{"formula": "a-InGaZnO4 (low density, 5.24 g/cc)", "case": "O atom (bonded to 1 In and 2 Ga; 2.73 Å from the defect) at interstitial H (charge -1; as a hydroxyl; nearest metals Zn at 2.4 Å, In at 2.6 Å, In at 3.0 Å, Ga at 3.2 Å and Ga at 3.2 Å)", "xc": "r2SCAN meta-GGA", "remark": "such values missed their lab check; a learned potential made the glass; metals trap two of the electrons, and in HSE06 such forms are almost never as stable as charge +1; includes a lasting rearrangement of the glass", "quadrupole coupling C_Q of ¹⁷O [MHz]": 3.75, "field-gradient asymmetry η": 0.50}